Formula	Symmetry	System	Functional	Remark	Isotropic hyperfine parameter a for ²⁷Al [MHz]	²⁷Al anisotropic hyperfine constant b (A∥ = a + 2b) [MHz]
alpha-Al2O3	R-3c	N on O's site next to Y on Al's site, charge 0, spin 1/2, about C1 symmetry, nucleus: Al with 5 O at 1.83 to 1.99 Å and 1 N at 1.92 Å, 1.92 Å from the atom with the most spin	DD-PBE0 on HSE06 geometries	the isotropic part lacks core polarization	-26.6	1.37
wurtzite AlN	-	V_N-Hf_Al complex, charge 0, spin 1, about Cs symmetry, nucleus: Al with 3 N at 1.89 to 1.92 Å, 2.84 Å from the atom with the most spin	r2SCAN on HSE06 geometries	the isotropic part lacks core polarization	85.8	8.19